- CSi7 in P-4m2: GGA-PBE density of states within about 0.2 eV of the Fermi level 0.039 states/eV per atom
- cubic Laves phase Al2Y: revPBE density of states within about 0.2 eV of the Fermi level 0.587 states/eV per atom
- PdPt2Fe in P4/mmm, constrained to the FePt2Ni lattice: GGA-PBEsol density of states within about 0.2 eV of the Fermi level 1.123 states/eV per atom, mean Fermi velocity 3.231 10⁵ m/s, spin polarisation near the Fermi level -37.08 %, largest spin moment on one atom 3.049 μB
- ZrHf3C2N2 in C2/m, (001) in-plane biaxial strain of -1.2%: GGA-PBE density of states within about 0.2 eV of the Fermi level 0.240 states/eV per atom, energy relative to the unstrained cell 6.383 meV/atom, mean in-plane stress, positive in tension -6.984 GPa